DFT results

compound; case; theory; remark; elastic stiffness coefficient c44 (Voigt notation) [GPa]; elastic stiffness coefficient c55 (Voigt notation) [GPa]; elastic stiffness coefficient c66 (Voigt notation) [GPa]
Pca21-phase HfO2 doped with 12.5% Al and 6.25% Ge (cation-site basis) and containing 3.12% compensating O vacancies (O-site basis); stress-free, one Hf26Al4Ge2O62 SQS, monodomain, 1 = long axis, 3 = polarization direction with fluorite as the nonpolar reference; DFT-r2SCAN; "not checked against measurements; the polar phase is strongly distorted"; 67; 40; 73
polar Pca2₁ phase of ZrO2 with 6.25 cat.% In and compensating vacancies on 1.56% of O sites; (001) thin film under +2% epitaxial strain, equal biaxial, one Zr30In2O63 SQS supercell, single-domain, Cartesian 1 along the longest lattice vector of the polar cell, 3 along +P with fluorite as the zero of polarization; r²SCAN+rVV10; not checked against measurements; 76; 62; 90
ZrO2 in the polar orthorhombic phase (space group Pca2_1, No. 29) with uncompensated V_O on 1.56% of O sites; σ = 0, Zr32O63 simulation cell, monodomain, direction 1 = longest axis, direction 3 = +P defined from the fluorite structure; DFT-PBEsol; not checked against measurements; 81; 85; 121
polar Pca2₁ phase of Hf0.5Zr0.5O2 with 6.25 cat.% Sc and compensating vacancies on 1.56% of O sites; (001) thin film under +3% epitaxial strain, equal biaxial, one Hf15Zr15Sc2O63 SQS supercell, single-domain, Cartesian 1 along the longest lattice vector of the polar cell, 3 along +P with fluorite as the zero of polarization; DFT-r2SCAN; not checked against measurements; 74; 34; 76
polar Pca2₁ phase of HfO2 with 6.25 cat.% La and compensating vacancies on 1.56% of O sites; (111) thin film under -1% epitaxial strain, equal biaxial, one Hf30La2O63 SQS supercell, single-domain, Cartesian 1 along the longest lattice vector of the polar cell, 3 along +P with fluorite as the zero of polarization; DFT-PBEsol; not checked against measurements; 87; 82; 117
polar orthorhombic (Pca21) HfO2 with Mg on 6.25% of the cation sites and Ta on 12.5% of the cation sites; stress-free, one quasi-random Hf26Ta4Mg2O64 cell, single domain, axis 1 the long one and 3 along the polarization as counted from fluorite; DFT-HSE06; not checked against measurements; 92; 79; 124
Lu- and Ta-codoped o-HfO2 (Pca2₁), Lu at 6.25% and Ta at 6.25% of the cation sublattice; stress-free, one Hf28Lu2Ta2O64 SQS, monodomain, 1 = long axis, 3 = polarization direction with fluorite as the nonpolar reference; DFT (LDA); not checked against measurements; 95; 100; 142
polar orthorhombic (Pca21) Hf0.5Zr0.5O2; (101) film at +1% biaxial strain, one quasi-random Hf16Zr16O64 cell, single domain, axis 1 the long one and 3 along the polarization as counted from fluorite; DFT-r2SCAN; not checked against measurements; 88; 81; 121
polar Pca2₁ phase of ZrO2 with 6.25 cat.% Sc and compensating vacancies on 1.56% of O sites; (111) thin film under +2% epitaxial strain, equal biaxial, one Zr30Sc2O63 SQS supercell, single-domain, Cartesian 1 along the longest lattice vector of the polar cell, 3 along +P with fluorite as the zero of polarization; DFT-PBEsol; not checked against measurements; 68; 54; 89
polar Pca2₁ phase of HfO2 with 12.5 cat.% Bi and compensating vacancies on 3.12% of O sites; stress-free, one Hf28Bi4O62 SQS, monodomain, 1 = long axis, 3 = polarization direction with fluorite as the nonpolar reference; DFT-PBEsol; not checked against measurements; 78; 49; 98
La- and Ta-codoped o-ZrO2 (Pca2₁), La at 6.25% and Ta at 6.25% of the cation sublattice; (001) thin film under -2% epitaxial strain, equal biaxial, one Zr28La2Ta2O64 SQS supercell, single-domain, Cartesian 1 along the longest lattice vector of the polar cell, 3 along +P with fluorite as the zero of polarization; DFT (LDA); not checked against measurements; 81; 91; 136
polar Pca2₁ phase of ZrO2 with 6.25 cat.% Y and compensating vacancies on 1.56% of O sites; (001) thin film under -3% epitaxial strain, equal biaxial, one Zr30Y2O63 SQS supercell, single-domain, Cartesian 1 along the longest lattice vector of the polar cell, 3 along +P with fluorite as the zero of polarization; DFT (LDA); not checked against measurements; 82; 88; 133